Cu(111), film 8.3 angstroms in thickness
functional: EAM (force field)
surface energy γ: 1.2 J m⁻²
measured: Cu (Fm-3m): mean surface energy 1.725 J/m²